First-principles data

Calculations on YbPt3(111) surface [Pm-3m] (film 4.7 angstroms in thickness) with DFT (r2SCAN) yield a surface energy of 1.5 J/m².
Calculations on a neutral Se vacancy in Cd3Zn3S4Se2 [P-4m2] (24-atom cell) with hybrid DFT (HSE06) yield a calculated widest gap near the Fermi level of 1.948 eV and a calculated gap between filled and empty levels of 1.948 eV.
With DFT (r2SCAN), we obtain for neutral interstitial H (H_i) in Zr6Ti12O [R-3m] (38 atoms/cell) a largest shift of a host atom of 0.036 Å.
With PET-OMat-S (machine-learned potential), we obtain for a substitutional Ru impurity at the Fe site (RuFe) in FeCoPt2 [Cmmm] (on 1 of 8 sublattice sites) a substitution energy of 0.9 eV.